First-principles data

Sn6SiGe3 [Imm2] was studied in DFT-r2SCAN, where its density of states N(E) averaged over approximately EF ± 0.4 eV equals 0.095 states/eV per atom, its G_Hill equals 31.33 GPa, its E_VRH equals 78.29 GPa, its mixing enthalpy with respect to Imma Sn3Si2 and Imma Sn3Ge2 equals 2.545 meV/atom, its νH equals 0.249 and its empirical Vickers hardness estimate equals 4.731 GPa.

A neutral Zr-on-V antisite in ZrVO4 [P2/c] (24-atom cell, from the pure elements) was studied in DFT-r2SCAN, where its defect formation energy equals -2.44 eV.

A neutral Pd antisite on the Zn site in Zr-Pd-Zn compound ZrPd6Zn [P4/mmm] (32-atom supercell, elemental reference states) was studied in r2SCAN+rVV10, where its defect formation energy equals 1.28 eV.

The (11-20) surface of BaPd2Ga [R-3m] (6.6 Å film) was studied in HSEsol+SOC, where its density of states N(E) averaged over approximately EF ± 0.2 eV equals 0.392 states/eV per atom.

The neutral Pd vacancy in Hf-Pd-Cu compound Hf4PdCu [P4/mmm] (54-atom supercell, elemental reference states) was studied in r2SCAN+SOC (remark: doubtful: it includes the strain energy of another functional's geometry), where its defect formation energy equals 2.26 eV.

A sheet of HfV2SnS8 [Pm] (1 layer) was studied in rVV10, where its formation energy per atom equals -0.89 eV atom⁻¹.

the Fe-Pt compound FePt2 [I4/mmm] was studied in DFT-PBEsol, where its magnetic moment equals 1.19 Bohr magnetons per atom.

The (010) surface of Be2CdSe3 [Fdd2] (17.4 Å film) was studied in HLE17, where its valence band maximum below the vacuum level equals 7.11 eV.

Within DFT-r2SCAN, the neutral Rh vacancy (site 1 of 3) in Rh-Pt compound Rh5Pt2 [I4/mmm] (35 atoms per supercell) is found to have an average outward relaxation of the first-neighbor shell around the defect of -0.022 Å and a greatest distance moved by any host atom of 0.035 Å.

Within HSE12s, the (11-20) facet of hafnium zirconium nitride Hf2ZrN2 [R3m] (6.4 Å thin film) is found to have a computed band gap of 0.00 eV.

Within DFT-r2SCAN, a Fe-for-Co substitution (site 3 of 3) in Co-Ni-Cu compound Co3Ni5Cu2 [P3m1] (8.33% Fe substitution) is found to have a unit-cell edge length a of 2.471 Å, a c-axis length of 20.42 Å, an average of the 12 shortest interatomic distances from the doping site of 2.495 Å and a per-atom volume change ΔV/V0 of 0.212 %.

Within DFT (LDA), the (11-20) facet of Ge5Si4C [R3m] (7.6 Å thin film) is found to have a valence band maximum below the vacuum level of 4.76 eV.

Within BEEF-vdW, the hafnium zirconium tungsten nitride HfZr2W3N6 [P3] is found to have a density of states N(E) averaged over approximately EF ± 0.4 eV of 0.178 states/eV per atom and a mixing enthalpy with respect to P-6 HfWN2 and P-6 ZrWN2 of 0.013 meV/atom.

Within DFT-PBEsol, the (001) surface of LaRhSn2 [Cmcm] (9.2 Å film) is found to have an E_surf of 1.05 J/m2.

A Pd-for-Ag substitution (next to 4 Ag and 8 Al) in Ag-Al compound Ag3Al5 [P-4m2] (1 in every 12 substituted) was studied in DFT-HSE06, where its density of states N(E) averaged over approximately EF ± 0.4 eV equals 0.320 states/eV per atom.

Within DFT-PBEsol, the cadmium zinc telluride Cd4ZnTe5 [Cm] is found to have an electron effective mass of 0.06 m₀.